Calculated properties

- SnPdAgAu [Ama2, #40]: TM (remark: doubtful: it includes the strain energy of another functional's geometry) heat of formation -0.3 eV/atom
- AuAgS4 [P2/c], +3% biaxial strain in the (001) plane, other dimensions held: GGA-PBEsol computed E_g^dir 0.736 eV